Computed values

Al2Ga2P3Sb (space group P3m1, trigonal) by SOGGA -> bulk modulus B 75 GPa
AsCu3KPRb2 (space group R3m, rhombohedral) by PET-OMAD-S (machine-learned potential) -> bulk modulus B 23 GPa